Calculations on Ag₂HgGeSe₂Te₂ (Fmm2) with DFT (PBEsol) (remark: without LO-TO splitting) yield a maximum zone-center phonon frequency (no LO-TO splitting) of 236 cm^-1.
With HSE06 hybrid DFT, we obtain for Mg₂SiO₄ (Fd3̄m) a computed band gap of 7.02 eV. When Mg2SiO4 (forsterite, Pnma) is measured, the band gap is 8.7 eV (300 K, normal-incidence specular reflectance).
With r2SCAN meta-GGA, we obtain for Ge₅SSe₂Te₂ (R3m) (ε_biax = -1% in the (0001) plane) a strain energy per atom of 1.437 meV per atom and a ⟨σ∥⟩ (tension positive) of -0.900 GPa.
Calculations on Cd₂Zn₂SSe₃ (Amm2) with PET-MAD-S 1.6 (machine-learned potential) yield a bulk modulus B0 of 57 GPa.